Calculated properties

Crystal & Symmetry & Method & Density [g/cm^3] & Average nearest-neighbor distance [Å] & Lattice parameter a [Å] & Lattice constant c [Å] & ⟨d⟩ from the Y site to its 6 NNs [Å] \\
\hline
yttrium indium aluminum nitride (YInAlN$_3$) & P4mm, tetragonal & PBEsol & 6.253 & 2.139 & 3.296 & 13.34 & 2.357 \\